Calculated properties

* MoPt2-type VPt2, (001)-oriented surface, 4.2-Å-thick slab: DFT (PBE) surface energy σ 2.24 J/m2
* TaNb2N3 (Cm), (010)-oriented surface, 4.4-Å-thick slab: DFT (PBE) (remark: doubtful: it includes the strain energy of another functional's geometry) surface energy σ 3.06 J/m2
* WC-type NbN, (11-20)-oriented surface, 8.9-Å-thick slab: DFT (PBEsol) (remark: doubtful: it includes the strain energy of another functional's geometry) surface energy σ 3.20 J/m2
* FeB-type HfSi (Pnma), (100) surface, 3.4 Å film: DFT (r2SCAN) (remark: doubtful: it includes the strain energy of another functional's geometry) surface energy σ 2.56 J/m2
* InAlAsSb (R3m), (11-20)-oriented surface, 8.8-Å-thick slab: DFT (PBEsol) (remark: doubtful: it includes the strain energy of another functional's geometry) surface energy σ 0.57 J/m2
* ZrTa4C5 (C2/m), (100)-oriented surface, 4.6-Å-thick slab: DFT (r2SCAN) (remark: doubtful: it includes the strain energy of another functional's geometry) surface energy σ 3.92 J/m2
* dhcp Cu, (0001)-oriented surface, 6.2-Å-thick slab: DFT (PBE) (remark: doubtful: it includes the strain energy of another functional's geometry) surface energy σ 1.32 J/m2 [experimental value: Cu (Fm-3m): mean surface energy 1.72 J/m² (solid at melting point)]
* L10 CoPt (P4/mmm), (101)-oriented surface, 10.9-Å-thick slab: DFT (PBE) surface energy σ 1.69 J/m2
* Pb3STe2 (I4/mmm), (100)-oriented surface, 8.9-Å-thick slab: DFT (PBE) (remark: doubtful: it includes the strain energy of another functional's geometry) surface energy σ 0.12 J/m2
* anatase (TiO2), (110)-oriented surface, 12.0-Å-thick slab: Buckingham (force field) surface energy σ 2.20 J/m2 [experimental value: TiO2 (anatase, I41/amd): mean surface energy 0.74 J/m² (anhydrous surface)]
* omega-phase Ti, (11-20)-oriented surface, 9.1-Å-thick slab: DFT (LDA) (remark: doubtful: it includes the strain energy of another functional's geometry) surface energy σ 2.27 J/m2 [experimental value: Ti (phase not stated): mean surface energy 1.69 J/m² (solid-vapor, at the melting point)]
* Ru4Cu3Al3 (C2/m), (100)-oriented surface, 14.5-Å-thick slab: DFT (r2SCAN) surface energy σ 1.47 J/m2
* B27 TiSi, (001)-oriented surface, 9.9-Å-thick slab: DFT (PBE) (remark: doubtful: it includes the strain energy of another functional's geometry) surface energy σ 2.41 J/m2
* CuPt-ordered InAs0.5Sb0.5 (R3m), (11-20)-oriented surface, 4.5-Å-thick slab: DFT (r2SCAN) (remark: doubtful: it includes the strain energy of another functional's geometry) surface energy σ 0.39 J/m2
* tetragonal Pt2Si, (100)-oriented surface, 9.8-Å-thick slab: DFT (PBE) (remark: doubtful: it includes the strain energy of another functional's geometry) surface energy σ 1.48 J/m2
* tetragonal HfO2, (100)-oriented surface, 7.2-Å-thick slab: DFT (r2SCAN) (remark: doubtful: it includes the strain energy of another functional's geometry) surface energy σ 1.28 J/m2
* Au (I4/mmm), (001)-oriented surface, 8.6-Å-thick slab: EAM (force field) surface energy σ 1.61 J/m2 [experimental value: Au (fcc, Fm-3m): mean surface energy 1.4 J/m² (solid surface tension)]
* PtAu (P4/mmm), (110)-oriented surface, 12.1-Å-thick slab: DFT (PBEsol) (remark: doubtful: it includes the strain energy of another functional's geometry) surface energy σ 1.77 J/m2
* δ-Ni2Al3 (P-3m1), (0001) surface, 4.9 Å film: DFT (LDA) surface energy σ 1.84 J/m2
* NbMo (I41/amd), (110)-oriented surface, 4.5-Å-thick slab: PET-OMat-S (machine-learned potential) surface energy σ 2.38 J/m2
* Mg2ZnO3 (C2/m), (100)-oriented surface, 12.8-Å-thick slab: MACE-MPA-0 (machine-learned potential) surface energy σ 0.68 J/m2
* MnCoPdNi (Pmm2), (110)-oriented surface, 6.4-Å-thick slab: DFT (PBEsol) surface energy σ 1.95 J/m2
* Sr3CrN3 (P63/m), (0001)-oriented surface, 13.0-Å-thick slab: PET-OMat-S (machine-learned potential) surface energy σ 0.47 J/m2
* Nb2Cr2CN (P4mm), (110) surface, 6.4 Å film: optB88-vdW (remark: doubtful: it includes the strain energy of another functional's geometry) surface energy σ 2.22 J/m2